## PtVSe2Te2 [#10]
PBE results
remark: doubtful: it includes the strain energy of another functional's geometry
enthalpy of formation: -0.33 eV atom⁻¹

## Sn2GeSi5 [R3m], +1% biaxial strain in the (100) plane
GFN1-xTB (tight binding) results
strain energy: 1.779 meV per atom
average in-plane stress (tensile positive): 1.207 GPa